We ran r2SCAN+rVV10 with independent particles and HSE06's gap, where absorption reaches 1 per μm on Ba$_3$NbOSb$_3$ [Pnma] (remark: by direct transitions alone, 0.16 eV above the indirect gap) and found that its photon energy at which the absorption coefficient reaches 1 μm⁻¹ is 1.34 eV. We ran HSE06 on lead tetrafluoride (PbF$_4$) [I4/mmm] and found that its computed min. direct gap is 4.33 eV and its computed band gap including spin-orbit coupling is 3.91 eV. When Cu$_2$LiP$_2$ [I4/mmm] is calculated with r2SCAN, the density is 4.62 g cm⁻³, the E$_{hull}$ (compound itself excluded from the hull) is -21 meV per atom, the cohesive energy is 3.62 eV/atom and the electronic density of states at the Fermi level N(E$_F$) is 0.19 per eV per atom. When C$_4$LiNaSi$_2$ [P3m1] is calculated with the Wannier-Mott model (on r2SCAN's masses and permittivity) (remark: by the Wannier-Mott model), the computed electron–hole binding energy counted in the optical gap E$_{opt}$ is 0.08 eV.